compound & symmetry & functional & ΔEf [eV/atom] \\
\hline
cubic MgPd7 & Fm-3m, no. 225 & r²SCAN & -0.26 \\
cubic CuZr4Se4S4 & F-43m, no. 216 & r²SCAN & -1.55 \\
trigonal Ca6N3H2Br & P-3m1, no. 164 & r²SCAN & -1.17 \\
triclinic NpI5 & P-1, no. 2 & r²SCAN+rVV10 & -0.80 \\
monoclinic AlC4N2H4Br3 & C2/c, no. 15 & r²SCAN+rVV10 & -0.40 \\
Ta2Sb5S12 & C2/m & r²SCAN+rVV10 & -0.49 \\
monoclinic Zr3Ni3Ga8 & C2/m, no. 12 & r²SCAN & -0.50 \\
Y2MgZn & P4/mmm & r²SCAN & -0.21 \\